{"compound": "non-crystalline HfO2 with 6.7 surface OH groups per square nanometer", "system": "reaction [C6H5N]H* + LaCp3 → [C6H5N]La(C5H5)2* + CpH (LaCp3 = tris(cyclopentadienyl)lanthanum) at a full inhibitor layer of aniline (bound by aniline + OH* → C6H6N* + H2O; 4.2 per nm²), less one molecule per cell,, 1.19 nm² supercell", "method": "rev-vdW-DF2//r²SCAN+rVV10", "remark": "not checked against measurements; one patch of a glass that a learned potential made", "energy of the transition state with respect to the separated reactants [eV]": 0.99, "activation barrier relative to the adsorbed state [eV]": 1.92, "ΔE, separated reactants → adsorbed products [eV]": 0.82, "E(separated products) − E(separated reactants) [eV]": 0.40}
{"compound": "clean tungsten (110) surface", "system": "reaction [C6H6N]* + Hf(MeCp)2Me(OMe) → Me* + [C6H6N]Hf(MeCp)2(OMe)* (Hf(MeCp)2Me(OMe) = methoxo(methyl)bis(methylcyclopentadienyl)hafnium) at a full inhibitor layer of aniline (bound by aniline → C6H6N* + ½ H2; 2.7 per nm²), 1.48 nm² supercell", "method": "r²SCAN+rVV10", "remark": "an unconfirmed saddle", "partial charge of the reacting W atom at the transition state from Bader analysis [e]": 0.26, "partial charge of the reacting N atom at the transition state from Bader analysis [e]": -1.24, "partial charge of the reacting Hf atom at the transition state from Bader analysis [e]": 2.17, "partial charge of the reacting C atom at the transition state from Bader analysis [e]": -0.46}
{"compound": "non-crystalline Ta2O5 with 4.7 surface OH groups per square nanometer", "system": "reaction MoCp2H2 → MoH(C5H5)2* + H* (MoCp2H2 = bis(cyclopentadienyl)dihydridomolybdenum), 1.27 nm² supercell", "method": "HSE06-D3(BJ)//r²SCAN+rVV10", "remark": "not checked against measurements; one patch of a glass that a learned potential made; the slab has a lower form", "ΔE, separated reactants → adsorbed products [eV]": -0.41}
{"compound": "clean ruthenium (0001) surface", "system": "reaction Ir(acac)3 → Ir(acac)2* + acac* (Ir(acac)3 = tris(acetylacetonato)iridium), 1.57 nm² supercell", "method": "r²SCAN+rVV10", "remark": "this method missed its lab check on barriers", "energy of the transition state with respect to the separated reactants [eV]": -3.07}